Within harmonic transition-state theory on RPBE//rev-vdW-DF2, the reaction Al(EtCp)Cl* → Al(EtCp)* + Cl* on Al-terminated NiAl(100) (remark: an adsorbate's ring lies on the surface, and has nearly left its metal) is found to have a base-10 logarithm of the forward reaction rate constant in s⁻¹ at 200 °C of 8.7, a base-10 logarithm of the forward reaction rate constant in s⁻¹ at 300 °C of 9.5, a base-10 logarithm of the forward reaction rate constant in s⁻¹ at 400 °C of 10.0 and a log10 of the reverse reaction rate per site in s⁻¹ at unit coverages and 300 °C of 7.8.

Within harmonic transition-state theory on r2SCAN+rVV10//rev-vdW-DF2, loss of one H atom from adsorbed CH₃CNCH₃ to the surface, forming CH₃NCCH₂* and H*, on Al-terminated Ni₂Al₃(10-11) (remark: the same calculation in rev-vdW-DF2 missed its lab check on barriers) is found to have a base-10 logarithm of the forward reaction rate constant in s⁻¹ at 200 °C of 2.0, a base-10 logarithm of the forward reaction rate constant in s⁻¹ at 300 °C of 3.9, a base-10 logarithm of the forward reaction rate constant in s⁻¹ at 400 °C of 5.3 and a log10 of the reverse reaction rate per site in s⁻¹ at unit coverages and 300 °C of 1.6.

Within harmonic transition-state theory on optB88-vdW//rev-vdW-DF2, SiH₃CH₃* dissociation to SiH₂CH₃* + H* over Si-precovered, Si-terminated NiSi₂(111) (15.6 adatoms/nm²) (1.15 nm² cell) (remark: the same calculation in rev-vdW-DF2 missed its lab check on clean surfaces' barriers) is found to have a base-10 logarithm of the forward reaction rate constant in s⁻¹ at 200 °C of 3.2, a base-10 logarithm of the forward reaction rate constant in s⁻¹ at 300 °C of 4.7, a base-10 logarithm of the forward reaction rate constant in s⁻¹ at 400 °C of 5.7 and a reactive sticking coefficient at 300 °C (log10) of -7.4.

the reaction CC(O)CHC(C)O* → CCCHC(C)O* + O* on Al/Cu-terminated η2-CuAl(001) (axes b < c < a) was studied in harmonic transition-state theory on r2SCAN+rVV10//rev-vdW-DF2 (remark: the same calculation in rev-vdW-DF2 missed its lab check on barriers; the surface itself rearranges), where its base-10 logarithm of the forward reaction rate constant in s⁻¹ at 200 °C equals 2.1, its base-10 logarithm of the forward reaction rate constant in s⁻¹ at 300 °C equals 4.1, its base-10 logarithm of the forward reaction rate constant in s⁻¹ at 400 °C equals 5.5 and its log10 of the reverse reaction rate per site in s⁻¹ at unit coverages and 300 °C equals -2.8.

the reaction Si₂H₆(a) + I(a) → SiH₃SiH₂(a) + HI(a) on Si-terminated (112) tetragonal MoSi₂ precovered to 5.6 I per nm² (1.24 nm² cell) was studied in harmonic transition-state theory on rev-vdW-DF2 (remark: this method missed its lab check on clean surfaces' barriers; the surface itself rearranges; the layer rearranges into a higher form than its reference, and a lower one may exist; the search may have missed a lower arrangement of the layer), where its log10(kf/s⁻¹) at 200 °C, per site at unit coverages equals -1.0, its log10(kf/s⁻¹) at 300 °C, per site at unit coverages equals 1.3, its log10(kf/s⁻¹) at 400 °C, per site at unit coverages equals 2.9 and its log10 of the reverse reaction rate per site in s⁻¹ at unit coverages and 300 °C equals 4.9.

Within harmonic transition-state theory on r2SCAN+rVV10//rev-vdW-DF2, the reaction Sc(CH3NCH2)(N(CH3)2)2* → Sc(N(CH3)2)2* + CH3NCH2* on Sc/Si-terminated ScSi(010) (axes c < a < b) (remark: the same calculation in rev-vdW-DF2 missed its lab check on barriers; further bonds break past the saddle) is found to have a base-10 logarithm of the forward reaction rate constant in s⁻¹ at 200 °C of -5.8, a base-10 logarithm of the forward reaction rate constant in s⁻¹ at 300 °C of -2.3, a base-10 logarithm of the forward reaction rate constant in s⁻¹ at 400 °C of 0.1 and a log10 of the reverse reaction rate per site in s⁻¹ at unit coverages and 300 °C of 11.6.

CH₃C(CH)CH₃* → CH₃C(C)CH₃* + H* on the Al-terminated D0₂₃ ZrAl₃(110) surface was studied in harmonic transition-state theory on rev-vdW-DF2 (remark: this method missed its lab check on barriers), where its base-10 logarithm of the forward reaction rate constant in s⁻¹ at 200 °C equals 5.3, its base-10 logarithm of the forward reaction rate constant in s⁻¹ at 300 °C equals 6.6, its base-10 logarithm of the forward reaction rate constant in s⁻¹ at 400 °C equals 7.5 and its log10 of the reverse reaction rate per site in s⁻¹ at unit coverages and 300 °C equals 8.5.

Within harmonic transition-state theory on RPBE//rev-vdW-DF2, the reaction Ir(CH2CHCHCH2)(Cp)* → Ir(CH2CHCHCH2)* + (Cp)* on Ir(111) precovered with 5.6 CO per nm² (1.61 nm² cell) (remark: the saddle is mainly another motion than the bond's breaking; may be too fast, as any rise to the separated fragments isn't counted; the reactant is unbound in this method, so this means little) is found to have a base-10 logarithm of the forward reaction rate constant in s⁻¹ at 200 °C of -6.4, a base-10 logarithm of the forward reaction rate constant in s⁻¹ at 300 °C of -3.3 and a base-10 logarithm of the forward reaction rate constant in s⁻¹ at 400 °C of -1.1.

Within harmonic transition-state theory on rev-vdW-DF2, the reaction SiH3N(CH3)2* → SiH2N(CH3)2* + H* on Si-terminated C54-TiSi2(111) precovered with 3.7 N(CH3)2 per nm² (1.36 nm² cell) (remark: this method missed its lab check on clean surfaces' barriers; an adsorbed state may be short-lived; it may split as it lands; the layer rearranges into a higher form than its reference, and a lower one may exist; may be too fast, as any rise to the separated fragments isn't counted) is found to have a base-10 logarithm of the forward reaction rate constant in s⁻¹ at 200 °C of 5.4, a base-10 logarithm of the forward reaction rate constant in s⁻¹ at 300 °C of 6.2 and a base-10 logarithm of the forward reaction rate constant in s⁻¹ at 400 °C of 6.7.

Within harmonic transition-state theory on r2SCAN+rVV10//rev-vdW-DF2, the reaction Al(CH3CH(CH2)CH3)3* → Al(CH3CH(CH2)CH3)2* + CH3CH(CH2)CH3* on Al/Sc-terminated Al3Sc(111) precovered with 10.3 Sc per nm² (2.03 nm² cell) (remark: the same calculation in rev-vdW-DF2 missed its lab check on clean surfaces' barriers; the surface itself rearranges; may include the slab's own magnetism; no saddle was found on the path; may be too fast, as any rise to the separated fragments isn't counted) is found to have a base-10 logarithm of the forward reaction rate constant in s⁻¹ at 200 °C of 9.8, a base-10 logarithm of the forward reaction rate constant in s⁻¹ at 300 °C of 10.6, a base-10 logarithm of the forward reaction rate constant in s⁻¹ at 400 °C of 11.2 and a reactive sticking coefficient at 300 °C (log10) of 0.0.

Within harmonic transition-state theory on optB88-vdW//rev-vdW-DF2, the reaction SiN(C(CH3)(NCH(CH3)2))(CH(CH3)2)* → iPr-amd* + Si* on Co/Si-terminated CoSi2(110) (iPr-amd: N,N'-diisopropylacetamidinate) (remark: the same calculation in rev-vdW-DF2 missed its lab check on barriers) is found to have a base-10 logarithm of the forward reaction rate constant in s⁻¹ at 200 °C of 3.3, a base-10 logarithm of the forward reaction rate constant in s⁻¹ at 300 °C of 5.0, a base-10 logarithm of the forward reaction rate constant in s⁻¹ at 400 °C of 6.2 and a log10 of the reverse reaction rate per site in s⁻¹ at unit coverages and 300 °C of 6.9.

Within harmonic transition-state theory on RPBE//rev-vdW-DF2, RuOF₄* → RuF₄* + O* on Ru(0001) precovered with 7.9 NH/nm² (1.02 nm² cell) (remark: the layer rearranges into a higher form than its reference, and a lower one may exist; may be too fast, as any rise to the separated fragments isn't counted) is found to have a base-10 logarithm of the forward reaction rate constant in s⁻¹ at 200 °C of 8.8, a base-10 logarithm of the forward reaction rate constant in s⁻¹ at 300 °C of 9.6, a base-10 logarithm of the forward reaction rate constant in s⁻¹ at 400 °C of 10.2 and a log10 of the reactive uptake coefficient at 300 °C, excluding site blocking by the layer of 0.0.

the reaction Al(CH3)(Cp)* → Al(Cp)* + CH3* on Al/Ir-terminated IrAl(110) was studied in harmonic transition-state theory on optB88-vdW//rev-vdW-DF2 (remark: the same calculation in rev-vdW-DF2 missed its lab check on barriers; an adsorbate's ring lies on the surface, and has nearly left its metal), where its base-10 logarithm of the forward reaction rate constant in s⁻¹ at 200 °C equals -2.6, its base-10 logarithm of the forward reaction rate constant in s⁻¹ at 300 °C equals 0.1 and its base-10 logarithm of the forward reaction rate constant in s⁻¹ at 400 °C equals 2.0.

Within harmonic transition-state theory on r2SCAN+rVV10//rev-vdW-DF2, the formation of CH₃* and OH* from CH₃OH* on rhodium (211) precovered with CH₂CHCH₂ at an areal density of 2.8 × 10¹⁴ cm⁻² (1.07 nm² cell) (remark: the same calculation in rev-vdW-DF2 missed its lab check on clean surfaces' barriers; the slab's lower magnetic state isn't used) is found to have a base-10 logarithm of the forward reaction rate constant in s⁻¹ at 200 °C of -5.7, a base-10 logarithm of the forward reaction rate constant in s⁻¹ at 300 °C of -2.4, a base-10 logarithm of the forward reaction rate constant in s⁻¹ at 400 °C of -0.1, a log10 of the reverse reaction rate per site in s⁻¹ at unit coverages and 300 °C of -7.3 and a log10 of the reactive uptake coefficient at 300 °C, excluding site blocking by the layer of -12.3.

the formation of Ta(NH)Br₂* and HBr* from Ta(NH)Br₃* and H* on the nitrogen-terminated (10-11) facet of ε-TaN was studied in harmonic transition-state theory on r2SCAN+rVV10//rev-vdW-DF2 (remark: the same calculation in rev-vdW-DF2 missed its lab check on barriers; the path's real top is probably higher; only an estimate, as no saddle converged), where its log10(kf/s⁻¹) at 200 °C, per site at unit coverages equals -6.1, its log10(kf/s⁻¹) at 300 °C, per site at unit coverages equals -2.6, its log10(kf/s⁻¹) at 400 °C, per site at unit coverages equals -0.1 and its log10 of the reverse reaction rate per site in s⁻¹ at unit coverages and 300 °C equals 11.2.

the splitting of Ta(CH₃)₃Cl₂* into Ta(CH₃)₂Cl₂* and CH₃* on the silicon-terminated (10-12) face of TaSi₂ already carrying 13.8 adsorbed hydrogen atoms per square nanometer (1.53 nm² cell) was studied in harmonic transition-state theory on r2SCAN+rVV10//rev-vdW-DF2 (remark: the same calculation in rev-vdW-DF2 missed its lab check on clean surfaces' barriers; the surface itself rearranges; may be too fast, as any rise to the separated fragments isn't counted), where its base-10 logarithm of the forward reaction rate constant in s⁻¹ at 200 °C equals 1.1, its base-10 logarithm of the forward reaction rate constant in s⁻¹ at 300 °C equals 2.9, its base-10 logarithm of the forward reaction rate constant in s⁻¹ at 400 °C equals 4.1 and its log10 of the reactive uptake coefficient at 300 °C, excluding site blocking by the layer equals -9.7.